First-principles data

Task: estimate the r2SCAN with HSE06 band edges result for interstitial hydrogen (Hᵢ) in monoclinic Cu₃GaAl₂Se₆ [C2] (at the chemical potential limit most favorable to the defect).
Answer: ΔH_f (E_F = E_VBM + E_g/2) 2.04 eV

Q: What does r2SCAN+rVV10 give for triclinic AuAsTe [P1̄]?
A: The ΔE_f is 0.01 eV atom⁻¹.

Q: What does DFT-HSE06 give for arsenic at the selenium position (As_Se) in ternary skutterudite Rh₂Ge₃Se₃ [R3̄] (Wyckoff site 18f, x = 0.02, y = 0.19, z = 0.33)?
A: The (0/−1) defect level above the top of the valence band is 0.00 eV and the (0/−1) defect level below the bottom of the conduction band is 0.97 eV.

Task: estimate the DFT-r2SCAN result for the (001) surface of Nb2Se [C2/m] (ending in Nb over Se).
Answer: outward relaxation of surface Nb atoms relative to the slab center -0.35 Å